Computed values

an O vacancy near the interface of amorphous Al2O3 on amorphous InGa3Zn2O8, 2.8 Å into the amorphous InGa3Zn2O8 from interface 2, at a site bonded to 3 Ga + 1 Zn by HSE (remark: one site in one model; shallow levels aren't counted; a lower structure may be missing) → stable charge across the gap of amorphous InGa3Zn2O8 2 e
tin on the gallium site with added hydrogen near the interface of a-HfO2 on a-InGa3Zn2O8, 2.6 Å from interface 1 on the amorphous InGa3Zn2O8 side by HSE (remark: one site in one model; shallow levels aren't counted; includes a wider rearrangement of the stack) → stable charge across the gap of amorphous InGa3Zn2O8 2 e